Formula	Symmetry	Case	Method	Remark	Result
defect chalcopyrite ZnGa2S4	I-4	Ga vacancy, site 2b at 0 0 0.5	r²SCAN with HSE06 band edges	further charges may be stable	(3+/2+) triple donor level above the valence band 0.26 eV; (3+/2+) triple donor level below the conduction band 3.28 eV; (2+/+) double donor level above the valence band 0.81 eV; (2+/+) double donor level below the conduction band 2.73 eV; (+/-) transition level above the valence band 1.43 eV; (+/-) transition level below the conduction band 2.12 eV
CuInSeS	Cc, No. 9	indium monovacancy (V_In)	hybrid DFT (HSE06)	-	(+/-) transition level above the valence band 0.07 eV; (+/-) transition level below the conduction band 0.93 eV
olivine-type Ca2SiSe4	-	antisite silicon on the selenium sublattice (Si_Se), Wyckoff 8d, x = 0.17, y = 0.54, z = 0.26	hybrid DFT (HSE06)	further charges may be stable	(0/-) acceptor level above the valence band 2.42 eV; (0/-) acceptor level below the conduction band 1.04 eV; (-/2-) double acceptor level above the valence band 3.16 eV; (-/2-) double acceptor level below the conduction band 0.29 eV
SrMgSbF	P4/nmm, No. 129	strontium monovacancy (V_Sr)	hybrid DFT (HSE06)	-	(0/-) acceptor level above the valence band 0.03 eV; (0/-) acceptor level below the conduction band 1.65 eV; (-/2-) double acceptor level above the valence band 0.13 eV; (-/2-) double acceptor level below the conduction band 1.56 eV